First-principles data

Task: estimate the ωB97M-V//ωB97X-D3(BJ) result for gaseous IrMe(CO)4 (name: tetracarbonyl(methyl)iridium).
Answer: proportion of C 2p character in the extra electron's orbital in the optimised anion structure 54 %, proportion of O 2p character in the extra electron's orbital in the optimised anion structure 24 %, proportion of Ir 5d character in the extra electron's orbital in the optimised anion structure 10 %, proportion of C 2s character in the extra electron's orbital in the optimised anion structure 7 %, fraction of the excess-electron orbital not spanned by the occupied free-atom shells at the anion equilibrium geometry 5 % and rms radius of the added electron's orbital at the anion equilibrium geometry 2.1 angstrom

Q: What does ωB97M-V//ωB97X-D3(BJ) give for gaseous CFI (name: fluoroiodomethylene)?
A: The proportion of C 2p character in the extra electron's orbital in the optimised anion structure is 81 %, the proportion of F 2p character in the extra electron's orbital in the optimised anion structure is 10 %, the proportion of I 5p character in the extra electron's orbital in the optimised anion structure is 6 % and the rms radius of the added electron's orbital at the anion equilibrium geometry is 1.4 angstrom.

Q: What does ωB97M-V//ωB97X-D3(BJ) give for gaseous GaH3(CO) (name: carbonyltrihydridogallium)?
A: The proportion of C 2p character in the extra electron's orbital in the optimised anion structure is 53 %, the proportion of O 2p character in the extra electron's orbital in the optimised anion structure is 24 %, the proportion of H 1s character in the extra electron's orbital in the optimised anion structure is 7 %, the fraction of the excess-electron orbital not spanned by the occupied free-atom shells at the anion equilibrium geometry is 9 % and the rms radius of the added electron's orbital at the anion equilibrium geometry is 1.8 angstrom.

Task: estimate the ωB97M-V//ωB97X-D3(BJ) result for gaseous Mo(cod)(CO)3 (name: tricarbonyl(1,5-cyclooctadiene)molybdenum).
Answer: proportion of C 2p character in the extra electron's orbital in the optimised anion structure 50 %, proportion of Mo 4d character in the extra electron's orbital in the optimised anion structure 24 %, proportion of O 2p character in the extra electron's orbital in the optimised anion structure 11 %, fraction of the excess-electron orbital not spanned by the occupied free-atom shells at the anion equilibrium geometry 5 % and rms radius of the added electron's orbital at the anion equilibrium geometry 2.2 angstrom

Q: What does ωB97M-V//ωB97X-D3(BJ) give for gaseous allyl (name: allyl radical)?
A: The proportion of C 2p character in the extra electron's orbital in the optimised anion structure is 98 % and the rms radius of the added electron's orbital at the anion equilibrium geometry is 2.0 angstrom.

Q: What does ωB97M-V//ωB97X-D3(BJ) give for gaseous ZrF4(py) (name: tetrafluoro(pyridine)zirconium)?
A: The proportion of C 2p character in the extra electron's orbital in the optimised anion structure is 72 %, the proportion of N 2p character in the extra electron's orbital in the optimised anion structure is 20 %, the proportion of Zr 4d character in the extra electron's orbital in the optimised anion structure is 4 % and the rms radius of the added electron's orbital at the anion equilibrium geometry is 2.1 angstrom.

Q: What does ωB97M-V//ωB97X-D3(BJ) give for gaseous AlMe2(hfac) (name: (hexafluoroacetylacetonato)dimethylaluminium)?
A: The proportion of C 2p character in the extra electron's orbital in the optimised anion structure is 64 %, the proportion of O 2p character in the extra electron's orbital in the optimised anion structure is 27 %, the proportion of F 2p character in the extra electron's orbital in the optimised anion structure is 5 %, the fraction of the excess-electron orbital not spanned by the occupied free-atom shells at the anion equilibrium geometry is 4 % and the rms radius of the added electron's orbital at the anion equilibrium geometry is 1.9 angstrom.

Task: estimate the ωB97M-V//ωB97X-D3(BJ) result for gaseous ScCl3(NCMe) (name: (acetonitrile)trichloroscandium).
Answer: proportion of C 2p character in the extra electron's orbital in the optimised anion structure 36 %, proportion of N 2p character in the extra electron's orbital in the optimised anion structure 31 %, proportion of C 2s character in the extra electron's orbital in the optimised anion structure 10 %, proportion of Sc 3d character in the extra electron's orbital in the optimised anion structure 9 %, fraction of the excess-electron orbital not spanned by the occupied free-atom shells at the anion equilibrium geometry 8 % and rms radius of the added electron's orbital at the anion equilibrium geometry 1.9 angstrom

Task: estimate the ωB97M-V//ωB97X-D3(BJ) result for gaseous GaMe2(hfac) (name: (hexafluoroacetylacetonato)dimethylgallium).
Answer: proportion of C 2p character in the extra electron's orbital in the optimised anion structure 63 %, proportion of O 2p character in the extra electron's orbital in the optimised anion structure 28 %, proportion of F 2p character in the extra electron's orbital in the optimised anion structure 5 % and rms radius of the added electron's orbital at the anion equilibrium geometry 2.0 angstrom

Task: estimate the ωB97M-V//ωB97X-D3(BJ) result for gaseous BF3(py) (name: trifluoro(pyridine)boron).
Answer: proportion of C 2p character in the extra electron's orbital in the optimised anion structure 74 %, proportion of N 2p character in the extra electron's orbital in the optimised anion structure 22 % and rms radius of the added electron's orbital at the anion equilibrium geometry 2.0 angstrom

Q: What does ωB97M-V//ωB97X-D3(BJ) give for gaseous MeCp (name: methylcyclopentadienyl radical)?
A: The proportion of C 2p character in the extra electron's orbital in the optimised anion structure is 96 % and the rms radius of the added electron's orbital at the anion equilibrium geometry is 1.8 angstrom.

Task: estimate the ωB97M-V//ωB97X-D3(BJ) result for gaseous SiF3(O2CH) (name: trifluoro(formato)silane).
Answer: proportion of C 2p character in the extra electron's orbital in the optimised anion structure 53 %, proportion of O 2p character in the extra electron's orbital in the optimised anion structure 29 %, proportion of C 2s character in the extra electron's orbital in the optimised anion structure 6 % and rms radius of the added electron's orbital at the anion equilibrium geometry 1.4 angstrom

Q: What does ωB97M-V//ωB97X-D3(BJ) give for gaseous Ni(CO)2(SMe2) (name: dicarbonyl(dimethyl sulfide)nickel) (remark: more diffuse functions might bind the anion more)?
A: The proportion of C 2p character in the extra electron's orbital in the optimised anion structure is 56 %, the proportion of O 2p character in the extra electron's orbital in the optimised anion structure is 18 %, the fraction of the excess-electron orbital not spanned by the occupied free-atom shells at the anion equilibrium geometry is 19 % and the rms radius of the added electron's orbital at the anion equilibrium geometry is 2.6 angstrom.